Calculated properties

Task: estimate the DFT-r2SCAN result for Mn2PdAu9 (P4/mmm).
Answer: heat of formation -0.17 eV/atom

Task: estimate the DFT-r2SCAN result for MgInGaS₄ (I4̄).
Answer: heat of formation -1.04 eV/atom

Q: What does DFT-r2SCAN give for BaAgF₆ (P1̄)?
A: The heat of formation is -2.26 eV/atom.

Q: What does DFT-r2SCAN give for MgCoIn₅ (P4/mmm)?
A: The heat of formation is 0.01 eV/atom.

Q: What does r2SCAN+rVV10 give for NaHI₂ (Pnma)?
A: The heat of formation is -0.70 eV/atom.

Task: estimate the r2SCAN+rVV10 result for ordered Ba₂.₅Sr₀.₅Bi₂ (C2/m).
Answer: heat of formation -1.09 eV/atom

Task: estimate the r2SCAN+rVV10 result for Cs₈Ir₃O₈ (C2/m).
Answer: heat of formation -1.23 eV/atom

Q: What does DFT-r2SCAN give for K₂B₁₂F₁₂·2H₂O (P2₁/c)?
A: The heat of formation is -1.83 eV/atom.

Task: estimate the DFT-r2SCAN result for Zr2Rh (I4/mmm).
Answer: heat of formation -0.59 eV/atom

Q: What does DFT-r2SCAN give for Pb₂HgO₂F₂ (C2/m)?
A: The heat of formation is -1.58 eV/atom.

Q: What does r2SCAN+U give for TlRa₂Cu₂CmO₇ (Pmm2)?
A: The heat of formation is -2.00 eV/atom.

Task: estimate the r2SCAN+U result for SrNiPuO₆ (C2/c).
Answer: heat of formation -2.26 eV/atom

Q: What does DFT-r2SCAN give for Sc2CrCo3 (P63/mmc)?
A: The heat of formation is -0.12 eV/atom.

Q: What does DFT-r2SCAN give for ordered Mg₀.₅Zn₁.₅PtSi (P3m1)?
A: The heat of formation is -0.45 eV/atom.

Task: estimate the r2SCAN+rVV10 result for Cu6MnTaTe8 (P-4m2).
Answer: heat of formation -0.22 eV/atom

Q: What does DFT-r2SCAN give for Sc₂FeIn (P4/mmm)?
A: The heat of formation is -0.30 eV/atom.

Q: What does r2SCAN+rVV10 give for Gd₂TeS₂ (P3̄m1)?
A: The heat of formation is -2.14 eV/atom.

Task: estimate the DFT-r2SCAN result for MgNi₆Ga₆ (Immm).
Answer: heat of formation -0.36 eV/atom

Q: What does DFT-r2SCAN give for BaTi₆O₁₃ (P1̄)?
A: The heat of formation is -3.36 eV/atom.

Task: estimate the r2SCAN+rVV10 result for Lu₂SeS₂ (Immm).
Answer: heat of formation -2.25 eV/atom

Task: estimate the DFT-r2SCAN result for La₂FeAl₃ (P6₃/mmc).
Answer: heat of formation -0.35 eV/atom

Q: What does r2SCAN+rVV10 give for SrSn₄Se₈ (R3̄m)?
A: The heat of formation is -0.66 eV/atom.

Q: What does DFT-r2SCAN give for PuCuZnP2 (P3m1)?
A: The heat of formation is -0.79 eV/atom.

Task: estimate the DFT-r2SCAN result for Rb2KCrH6 (Fm-3m).
Answer: heat of formation -0.30 eV/atom